According to PBEsol, monoclinic CsK3RbF5 (Cm) has a volume of 21 Å³ per atom.
At the LDA level, cubic Mg6In2N (Fm-3m) shows a lowest optical phonon at the zone centre (negative if imaginary) of 87.67 cm⁻¹.
According to PBEsol, monoclinic Rb2KTlI4 (P2/m) (uniaxial [100] strain of -2.4%) (remark: without LO-TO splitting) has a highest zone-center phonon frequency of 108 cm⁻¹.
At the PBEsol level, trigonal ordered Sn0.0625Ge0.75Si0.1875 (P3m1) (under biaxial strain of -3% in the (0001) plane) shows a lowest optical phonon at the zone centre (negative if imaginary) of 29.34 cm⁻¹.